DFT results

* Si(001)-(2×1):H surface (termination intact outside the sites involved), band of the Ge-H stretch of GeH bonded to Ge and Si (one mode per cell) at the reacting site after the step GeH3* → GeH* + H2(g) (at the two atoms of one dimer (Ge-GeH3 and Ge-H)), slab model with a cell area of 2.4 nm²: PBEsol (remark: the product may have lower forms) mean length of the bonds involved in the stretch 1.624 Å
* amorphous SiO2 with 4.1 OH per nm², band of the O-H stretch of OH bonded to Hf and Si (one mode per cell) at the reacting site before the step O-H* + (O)2HfCl2* → (O)3HfCl* + HCl (earlier: HfCl4 binds at O-H and loses Cl as HCl, then the grafted group loses Cl as HCl to another O-H), 1.5 nm² cell: rev-vdW-DF2 (remark: one small patch, and a learned potential made the glass) mean length of the bonds involved in the stretch 0.983 Å